Relaxed structures from a DFT study of Sc on Hf's site in HfO2 (Pca21)

They can include metastable forms and reference structures, such as a clean host or a free molecule. Learned potentials proposed many of the starting structures, and made any amorphous part.

A periodic cell (Hf47O96Sc, net moment 1 μB), relaxed in HSE06:
144
Lattice="-5.2461 -10.0602 5.0588 -5.2461 5.0301 -10.1176 5.2461 -5.0301 -10.1176" pbc="T T T"
Hf -0.187 -1.178 -17.698
O -1.405 -4.846 -16.441
O -1.412 0.19 -16.428
O -0.699 -2.166 -15.874
Hf -2.453 -6.206 -15.171
Hf 0.17 -3.862 -15.175
Hf -2.452 -1.174 -15.166
O -3.838 -5.219 -13.91
O -1.219 -4.837 -13.913
O -3.842 -0.192 -13.906
O -1.215 0.187 -13.904
O -4.531 -7.885 -13.354
O -1.908 -7.203 -13.36
O -4.546 -2.863 -13.359
O 0.708 -2.865 -13.37
O -1.926 -2.171 -13.354
Hf -0.157 -6.193 -12.657
Hf -2.798 -8.889 -12.642
Hf -5.419 -6.206 -12.642
Hf -2.795 -3.864 -12.64
Hf 2.456 -3.881 -12.63
Hf -0.175 -1.187 -12.638
Hf -2.803 1.173 -12.638
O -4.037 -10.25 -11.377
O -1.426 -9.886 -11.364
O -4.033 -5.221 -11.381
O 1.214 -5.209 -11.402
O -1.41 -4.869 -11.385
O 3.894 -4.785 -11.39
O -4.055 -0.181 -11.38
O -1.419 0.182 -11.378
O -3.304 -7.896 -10.826
O -5.943 -7.197 -10.826
O -0.622 -7.222 -10.836
O -3.334 -2.864 -10.835
O 1.925 -2.862 -10.829
O -5.955 -2.16 -10.834
O -0.71 -2.181 -10.833
O -3.334 2.169 -10.827
Hf -2.473 -11.259 -10.103
Hf -5.078 -8.894 -10.111
Hf 0.107 -8.949 -10.074
Hf -2.449 -6.204 -10.107
Hf -5.079 -3.858 -10.114
Hf 0.186 -3.873 -10.113
Hf -2.458 -1.179 -10.113
Hf -5.092 1.193 -10.111
Sc 2.861 -6.082 -10.049
O -3.832 -5.225 -8.862
O -1.219 -4.845 -8.858
O -3.844 -0.196 -8.855
O -6.467 0.186 -8.856
O -1.221 0.187 -8.855
O -3.842 -10.253 -8.848
O -1.231 -9.896 -8.833
O 1.393 -5.202 -8.837
O -6.459 -4.846 -8.848
O 4.043 -4.806 -8.826
O -1.92 -12.242 -8.291
O -4.54 -7.893 -8.305
O 0.697 -7.912 -8.3
O -7.168 -7.201 -8.301
O -1.906 -7.214 -8.318
O 3.338 -7.202 -8.27
O -4.544 -2.869 -8.303
O 0.707 -2.849 -8.309
O -7.166 -2.175 -8.309
O -1.925 -2.167 -8.302
O -4.538 2.169 -8.307
Hf -0.174 -11.256 -7.559
Hf -2.803 -8.892 -7.579
Hf 2.455 -8.87 -7.576
Hf -5.419 -6.21 -7.585
Hf -0.15 -6.201 -7.599
Hf -8.04 -3.866 -7.583
Hf -2.791 -3.86 -7.586
Hf 2.449 -3.861 -7.585
Hf -5.419 -1.174 -7.59
Hf -0.17 -1.173 -7.589
Hf -2.799 1.164 -7.594
O -4.04 -10.252 -6.32
O 1.217 -10.254 -6.321
O -1.415 -9.871 -6.317
O -9.259 -5.237 -6.321
O -4.03 -5.225 -6.334
O 1.217 -5.222 -6.314
O -6.646 -4.839 -6.317
O -1.402 -4.848 -6.332
O -4.028 -0.197 -6.331
O -1.405 0.194 -6.327
O -3.334 -7.897 -5.78
O 1.919 -7.897 -5.762
O -5.955 -7.203 -5.778
O -0.701 -7.205 -5.78
O -8.571 -2.865 -5.779
O -3.327 -2.878 -5.767
O 1.918 -2.862 -5.769
O -5.947 -2.169 -5.771
O -0.706 -2.173 -5.79
O -3.328 2.156 -5.781
O -0.692 -12.208 -5.745
Hf 0.175 -13.924 -5.058
Hf -5.085 -8.892 -5.055
Hf 0.169 -8.894 -5.057
Hf -7.7 -6.205 -5.051
Hf -2.443 -6.221 -5.078
Hf -5.082 -3.864 -5.063
Hf 0.178 -3.85 -5.057
Hf -2.45 -1.176 -5.068
Hf -2.456 -11.236 -5.045
O -3.842 -10.242 -3.794
O -1.217 -9.865 -3.788
O -9.085 -5.219 -3.793
O -3.841 -5.239 -3.816
O -6.457 -4.844 -3.783
O -1.219 -4.849 -3.804
O -3.843 -0.202 -3.806
O -1.224 0.171 -3.801
O -1.916 -2.189 -3.275
O -1.925 -12.217 -3.23
O -4.547 -7.893 -3.245
O -7.163 -7.201 -3.24
O -1.924 -7.196 -3.249
O -4.526 -2.871 -3.231
O 0.702 -2.862 -3.247
Hf -2.778 -3.897 -2.612
Hf -2.796 -8.887 -2.526
Hf -5.423 -6.213 -2.516
Hf -0.17 -6.213 -2.525
Hf -0.193 -1.18 -2.503
O -4.031 -10.25 -1.264
O -1.41 -9.865 -1.257
O -4.04 -5.18 -1.27
O -1.454 -4.819 -1.263
O -3.339 -7.883 -0.723
O -5.949 -7.195 -0.702
O -3.349 -2.798 -0.746
O -0.746 -2.187 -0.734
Hf -2.454 -11.235 0.007
Hf -5.08 -8.897 0.009
Hf -2.46 -6.208 0.008
O -3.839 -10.247 1.263
O -3.842 -5.217 1.257
O -4.542 -7.898 1.819

A periodic cell (Hf47O96Sc, charge +1, net moment 2 μB), relaxed in HSE06:
144
Lattice="-5.2461 -10.0602 5.0588 -5.2461 5.0301 -10.1176 5.2461 -5.0301 -10.1176" pbc="T T T"
Hf -0.175 -1.179 -17.709
O -1.401 -4.841 -16.432
O -1.399 0.193 -16.436
O -0.699 -2.169 -15.895
Hf -2.446 -6.199 -15.165
Hf 0.187 -3.86 -15.164
Hf -2.435 -1.163 -15.164
O -3.838 -5.215 -13.901
O -1.222 -4.826 -13.895
O -3.828 -0.183 -13.907
O -1.196 0.184 -13.911
O -4.549 -7.885 -13.37
O -1.92 -7.196 -13.368
O -4.522 -2.848 -13.351
O 0.78 -2.848 -13.379
O -1.889 -2.173 -13.352
Hf -2.805 -8.879 -12.669
Sc 2.402 -4.034 -12.687
Hf -0.143 -1.191 -12.662
Hf -5.41 -6.203 -12.631
Hf -0.172 -6.214 -12.644
Hf -2.784 -3.86 -12.635
Hf -2.786 1.171 -12.638
O -4.026 -10.249 -11.394
O -1.408 -9.855 -11.401
O -4.033 -5.219 -11.373
O 1.2 -5.218 -11.364
O -1.42 -4.86 -11.363
O 3.82 -4.83 -11.366
O -4.02 -0.193 -11.383
O -1.381 0.166 -11.385
O -3.334 -7.9 -10.842
O -5.952 -7.201 -10.835
O -0.708 -7.204 -10.817
O -3.297 -2.865 -10.82
O 1.895 -2.799 -10.845
O -5.949 -2.171 -10.829
O -0.606 -2.204 -10.844
O -3.322 2.161 -10.836
Hf -2.471 -11.204 -10.202
Hf -5.082 -8.882 -10.119
Hf 0.174 -8.883 -10.104
Hf -2.467 -6.225 -10.107
Hf 2.797 -6.201 -10.119
Hf -5.073 -3.856 -10.105
Hf 0.112 -3.937 -10.072
Hf -2.44 -1.17 -10.11
Hf -5.073 1.171 -10.119
O -3.802 -10.274 -8.854
O -1.213 -9.922 -8.854
O -6.462 -4.84 -8.851
O -3.826 -0.199 -8.867
O -1.205 0.178 -8.859
O -3.841 -5.228 -8.842
O 1.407 -5.22 -8.848
O -1.23 -4.869 -8.831
O 4.02 -4.835 -8.845
O -6.453 0.185 -8.848
O -1.894 -12.31 -8.343
O -4.536 -7.904 -8.304
O 0.703 -7.905 -8.283
O -7.161 -7.201 -8.306
O -1.909 -7.217 -8.301
O 3.33 -7.194 -8.307
O -4.549 -2.865 -8.299
O 0.704 -2.877 -8.304
O -7.194 -2.169 -8.298
O -1.908 -2.188 -8.322
O -4.541 2.168 -8.32
Hf -2.79 -8.882 -7.591
Hf 2.479 -8.875 -7.579
Hf -5.422 -6.206 -7.583
Hf -0.164 -6.216 -7.557
Hf -8.053 -3.859 -7.574
Hf -2.805 -3.859 -7.571
Hf 2.451 -3.848 -7.572
Hf -5.42 -1.177 -7.579
Hf -0.166 -1.188 -7.584
Hf -2.794 1.17 -7.597
Hf -0.108 -11.174 -7.549
O -3.983 -10.286 -6.314
O 1.236 -10.233 -6.302
O -1.365 -9.824 -6.326
O -9.292 -5.213 -6.325
O -4.041 -5.226 -6.313
O 1.222 -5.216 -6.317
O -6.673 -4.843 -6.33
O -1.415 -4.846 -6.317
O -4.029 -0.183 -6.341
O -1.409 0.186 -6.339
O -0.758 -12.211 -5.771
O -3.32 -7.906 -5.773
O 1.932 -7.879 -5.769
O -5.952 -7.204 -5.773
O -3.339 -2.867 -5.774
O 1.919 -2.855 -5.774
O -8.613 -2.835 -5.793
O -5.963 -2.176 -5.776
O -0.712 -2.178 -5.784
O -3.331 2.174 -5.803
O -0.696 -7.181 -5.749
Hf 0.142 -13.917 -5.066
Hf -5.072 -8.887 -5.053
Hf -7.708 -6.207 -5.054
Hf -2.457 -1.177 -5.064
Hf -2.394 -11.106 -5.01
Hf 0.205 -8.848 -5.034
Hf -2.457 -6.201 -5.045
Hf -5.082 -3.858 -5.049
Hf 0.171 -3.854 -5.048
O -3.831 -10.227 -3.775
O -1.204 -9.844 -3.784
O -9.099 -5.213 -3.806
O -3.843 -5.226 -3.786
O -6.473 -4.844 -3.804
O -1.216 -4.839 -3.79
O -3.899 -0.271 -3.824
O -1.226 0.163 -3.82
O -1.922 -12.219 -3.261
O -4.549 -7.886 -3.242
O -7.168 -7.191 -3.241
O -1.918 -7.193 -3.233
O -4.561 -2.892 -3.224
O 0.709 -2.851 -3.246
O -1.931 -2.171 -3.241
Hf -2.802 -8.862 -2.492
Hf -5.415 -6.194 -2.531
Hf -0.169 -6.192 -2.52
Hf -2.799 -3.857 -2.518
Hf -0.186 -1.17 -2.525
O -4.036 -10.255 -1.258
O -1.411 -9.873 -1.26
O -1.404 -4.841 -1.26
O -4.035 -5.226 -1.249
O -3.342 -7.89 -0.698
O -5.973 -7.197 -0.707
O -3.332 -2.866 -0.706
O -0.708 -2.17 -0.719
Hf -2.458 -11.226 0.012
Hf -5.1 -8.905 -0.01
Hf -2.45 -6.201 0.007
O -3.844 -10.223 1.267
O -3.823 -5.213 1.284
O -4.64 -7.873 1.813

A periodic cell (Hf47O96Sc, net moment 1 μB), relaxed in HSE06:
144
Lattice="-5.2461 -10.0602 5.0588 -5.2461 5.0301 -10.1176 5.2461 -5.0301 -10.1176" pbc="T T T"
Hf -0.172 -1.177 -17.706
O -1.403 -4.844 -16.439
O -1.4 0.193 -16.437
O -0.703 -2.171 -15.899
Hf -2.445 -6.197 -15.17
Hf 0.195 -3.852 -15.152
Hf -2.44 -1.17 -15.166
O -3.84 -5.218 -13.906
O -1.226 -4.826 -13.908
O -3.83 -0.186 -13.907
O -1.191 0.18 -13.909
O -4.546 -7.888 -13.369
O -1.917 -7.194 -13.374
O -4.537 -2.857 -13.358
O 0.75 -2.843 -13.383
O -1.909 -2.172 -13.359
Hf -2.801 -8.87 -12.666
Hf -0.166 -6.202 -12.65
Hf -5.415 -6.199 -12.645
Sc 2.387 -3.98 -12.583
Hf -2.788 -3.86 -12.638
Hf -0.155 -1.196 -12.64
Hf -2.789 1.174 -12.641
O -4.026 -10.243 -11.392
O -1.407 -9.857 -11.406
O 1.207 -5.257 -11.358
O -4.029 -5.221 -11.379
O 3.856 -4.859 -11.37
O -1.403 -4.846 -11.382
O -4.029 -0.191 -11.384
O -1.404 0.189 -11.383
O -3.326 -7.893 -10.84
O -5.946 -7.197 -10.828
O -0.707 -7.208 -10.829
O -3.329 -2.864 -10.829
O 1.908 -2.862 -10.799
O -5.953 -2.171 -10.829
O -0.708 -2.174 -10.837
O -3.322 2.164 -10.833
Hf -2.468 -11.197 -10.2
Hf -5.075 -8.877 -10.113
Hf 0.176 -8.88 -10.107
Hf -2.445 -6.204 -10.113
Hf 2.799 -6.197 -10.119
Hf -5.074 -3.859 -10.111
Hf 0.186 -3.857 -10.111
Hf -2.451 -1.174 -10.119
Hf -5.076 1.17 -10.119
O -3.792 -10.272 -8.852
O -1.206 -9.915 -8.859
O -6.46 -4.843 -8.851
O -3.841 -0.195 -8.857
O -6.456 0.187 -8.852
O -1.218 0.189 -8.859
O -3.836 -5.224 -8.847
O 1.411 -5.225 -8.841
O -1.215 -4.845 -8.85
O 4.029 -4.837 -8.846
O -1.896 -12.298 -8.335
O -4.537 -7.901 -8.305
O 0.703 -7.899 -8.291
O -7.16 -7.199 -8.305
O -1.909 -7.21 -8.309
O 3.333 -7.193 -8.303
O -4.55 -2.865 -8.298
O 0.699 -2.87 -8.287
O -7.187 -2.169 -8.3
O -1.923 -2.169 -8.307
O -4.54 2.173 -8.321
Hf -2.787 -8.885 -7.581
Hf 2.473 -8.869 -7.576
Hf -5.414 -6.204 -7.584
Hf -0.165 -6.197 -7.582
Hf -8.044 -3.861 -7.578
Hf -2.793 -3.855 -7.579
Hf 2.452 -3.858 -7.578
Hf -5.416 -1.17 -7.581
Hf -0.176 -1.178 -7.586
Hf -2.797 1.171 -7.598
Hf -0.109 -11.176 -7.546
O -4.027 -10.25 -6.327
O 1.23 -10.226 -6.305
O -1.405 -9.877 -6.332
O -9.273 -5.219 -6.329
O -4.033 -5.219 -6.318
O 1.217 -5.217 -6.316
O -6.66 -4.837 -6.332
O -1.409 -4.844 -6.322
O -4.025 -0.179 -6.332
O -1.407 0.195 -6.335
O -0.698 -12.21 -5.77
O -3.326 -7.892 -5.777
O 1.923 -7.883 -5.766
O -5.948 -7.196 -5.774
O -0.705 -7.197 -5.772
O -3.328 -2.861 -5.768
O 1.925 -2.863 -5.766
O -8.587 -2.846 -5.793
O -5.952 -2.169 -5.773
O -0.708 -2.169 -5.777
O -3.33 2.185 -5.807
Hf 0.152 -13.921 -5.071
Hf -5.076 -8.892 -5.06
Hf -7.701 -6.204 -5.057
Hf -2.452 -6.203 -5.052
Hf -5.071 -3.852 -5.052
Hf -2.457 -11.254 -5.047
Hf 0.171 -8.869 -5.034
Hf 0.173 -3.848 -5.049
Hf -2.458 -1.159 -5.046
O -3.843 -10.25 -3.795
O -1.216 -9.866 -3.791
O -9.089 -5.213 -3.803
O -3.838 -5.228 -3.787
O -6.463 -4.844 -3.806
O -1.213 -4.843 -3.792
O -3.89 -0.248 -3.804
O -1.214 0.171 -3.816
O -1.921 -12.224 -3.231
O -4.545 -7.895 -3.243
O -7.165 -7.19 -3.24
O -1.917 -7.202 -3.244
O -4.555 -2.889 -3.226
O 0.708 -2.853 -3.246
O -1.927 -2.173 -3.24
Hf -2.796 -8.891 -2.525
Hf -5.41 -6.2 -2.535
Hf -0.171 -6.2 -2.522
Hf -2.796 -3.856 -2.518
Hf -0.186 -1.161 -2.527
O -4.029 -10.259 -1.268
O -1.407 -9.871 -1.262
O -4.036 -5.228 -1.252
O -1.409 -4.85 -1.265
O -3.335 -7.895 -0.711
O -5.967 -7.195 -0.703
O -3.322 -2.875 -0.701
O -0.708 -2.182 -0.722
Hf -2.453 -11.23 0.007
Hf -5.092 -8.905 -0.012
Hf -2.454 -6.208 0.003
O -3.837 -10.225 1.262
O -3.82 -5.212 1.284
O -4.626 -7.873 1.809

A periodic cell (Hf47O96Sc, charge -1), relaxed in HSE06:
144
Lattice="-5.2461 -10.0602 5.0588 -5.2461 5.0301 -10.1176 5.2461 -5.0301 -10.1176" pbc="T T T"
Hf -0.189 -1.173 -17.708
O -1.405 -4.842 -16.439
O -1.408 0.193 -16.431
O -0.694 -2.159 -15.868
Hf -2.455 -6.208 -15.171
Hf 0.177 -3.854 -15.167
Hf -2.447 -1.174 -15.17
O -3.838 -5.22 -13.908
O -1.213 -4.839 -13.908
O -3.833 -0.19 -13.908
O -1.211 0.188 -13.905
O -4.544 -7.891 -13.358
O -1.924 -7.199 -13.362
O -4.545 -2.862 -13.358
O 0.709 -2.856 -13.368
O -1.922 -2.166 -13.352
Hf -2.8 -8.887 -12.644
Hf -5.42 -6.211 -12.642
Hf -0.165 -6.194 -12.635
Hf -2.797 -3.857 -12.642
Hf 2.46 -3.877 -12.622
Hf -0.166 -1.179 -12.639
Hf -2.794 1.175 -12.64
O -4.03 -10.25 -11.381
O -1.407 -9.87 -11.382
O -4.039 -5.217 -11.38
O 1.183 -5.176 -11.411
O -1.426 -4.843 -11.38
O 3.871 -4.814 -11.392
O -4.033 -0.185 -11.382
O -1.406 0.191 -11.38
O -3.331 -7.892 -10.833
O -5.947 -7.196 -10.824
O -0.712 -7.192 -10.828
O -3.331 -2.86 -10.83
O 1.921 -2.849 -10.829
O -5.953 -2.173 -10.834
O -0.704 -2.168 -10.832
O -3.313 2.163 -10.827
Hf -2.449 -11.234 -10.108
Hf -5.076 -8.892 -10.115
Hf 0.19 -8.872 -10.114
Hf -2.457 -6.204 -10.114
Sc 2.802 -6.219 -10.086
Hf -5.081 -3.857 -10.113
Hf 0.181 -3.871 -10.115
Hf -2.451 -1.172 -10.115
Hf -5.084 1.188 -10.116
O -3.835 -10.245 -8.851
O -3.844 -5.22 -8.851
O 1.38 -5.216 -8.851
O -6.461 -4.842 -8.85
O -1.23 -4.833 -8.855
O -3.834 -0.193 -8.851
O -6.459 0.186 -8.854
O -1.212 0.19 -8.856
O -1.216 -9.871 -8.849
O 4.032 -4.825 -8.834
O -1.918 -12.231 -8.297
O -4.539 -7.89 -8.302
O 0.698 -7.899 -8.288
O -7.161 -7.198 -8.3
O -1.918 -7.193 -8.303
O 3.342 -7.207 -8.25
O -4.543 -2.862 -8.304
O 0.71 -2.853 -8.306
O -7.163 -2.171 -8.302
O -1.92 -2.164 -8.303
O -4.535 2.17 -8.308
Hf -0.172 -11.232 -7.581
Hf -2.789 -8.883 -7.584
Hf 2.457 -8.877 -7.581
Hf -5.414 -6.201 -7.584
Hf -0.16 -6.191 -7.597
Hf -8.043 -3.858 -7.581
Hf -2.793 -3.856 -7.587
Hf 2.451 -3.881 -7.607
Hf -5.416 -1.17 -7.585
Hf -0.167 -1.175 -7.588
Hf -2.795 1.175 -7.589
O 1.214 -10.25 -6.317
O -4.03 -10.243 -6.323
O -1.407 -9.865 -6.32
O -9.262 -5.229 -6.322
O -4.025 -5.219 -6.322
O 1.221 -5.223 -6.319
O -6.647 -4.839 -6.323
O -1.402 -4.836 -6.326
O -4.03 -0.187 -6.327
O -1.406 0.191 -6.329
O -0.697 -12.215 -5.76
O -3.323 -7.887 -5.771
O 1.925 -7.898 -5.756
O -5.944 -7.194 -5.774
O -0.698 -7.193 -5.771
O -8.577 -2.865 -5.775
O -3.328 -2.859 -5.782
O 1.923 -2.865 -5.776
O -5.95 -2.168 -5.775
O -0.701 -2.169 -5.783
O -3.322 2.168 -5.778
Hf 0.148 -13.936 -5.06
Hf -5.072 -8.883 -5.055
Hf 0.171 -8.884 -5.054
Hf -7.698 -6.201 -5.056
Hf -2.444 -6.195 -5.051
Hf -5.071 -3.854 -5.052
Hf 0.178 -3.852 -5.053
Hf -2.449 -1.17 -5.061
Hf -2.448 -11.234 -5.05
O -3.836 -10.242 -3.794
O -1.213 -9.868 -3.788
O -9.087 -5.22 -3.797
O -3.834 -5.211 -3.788
O -6.462 -4.84 -3.795
O -1.204 -4.846 -3.795
O -3.833 -0.191 -3.803
O -1.218 0.183 -3.803
O -4.548 -2.856 -3.251
O -1.917 -2.175 -3.266
O -1.924 -12.224 -3.238
O -4.541 -7.889 -3.243
O -7.162 -7.197 -3.246
O -1.919 -7.199 -3.244
O 0.713 -2.857 -3.249
Hf -2.793 -8.885 -2.522
Hf -5.416 -6.199 -2.523
Hf -0.171 -6.2 -2.524
Hf -2.801 -3.833 -2.497
Hf -0.19 -1.175 -2.503
O -4.033 -10.251 -1.265
O -1.414 -9.874 -1.26
O -4.033 -5.237 -1.259
O -1.412 -4.854 -1.266
O -3.326 -7.897 -0.712
O -5.95 -7.201 -0.714
O -3.346 -2.874 -0.726
O -0.697 -2.189 -0.742
Hf -2.457 -11.24 0.006
Hf -5.077 -8.891 0.008
Hf -2.456 -6.203 0.006
O -3.836 -10.244 1.264
O -3.836 -5.221 1.269
O -4.542 -7.89 1.815
